First-principles data

Formula, Symmetry, System, Method, Remark, "Lowest principal value of the defect elastic dipole, q = +1, Fermi energy at the valence-band maximum (expansion positive) [eV]", "Intermediate principal value of the force dipole tensor (elastic dipole, positive for dilation of the crystal) in the +1 charge state, EF at the valence band top [eV]", "Maximum principal elastic dipole, charge +1, EF − E_VBM = 0 (positive for expansion) [eV]"
4H-SiC, P63mc, "interstitial B, in the lowest form on its migration path", GGA-PBEsol, not checked against measurements, 1.1, 1.1, 9.2